DFT results

Formula, System, Theory, Remark, "Activation energy for defect diffusion (charge +2, 100–400 °C) [eV]", "log10 D0 (cm²/s), q = +2, 100–400 °C"
low-density amorphous InGaZnO4 (5.53 g/cm³) with an O vacancy, "simulation cell of 168 atoms, sample ID 6", r²SCAN + transition-state theory, a learned potential made the glass; not checked against measurements, 1.18, -1.6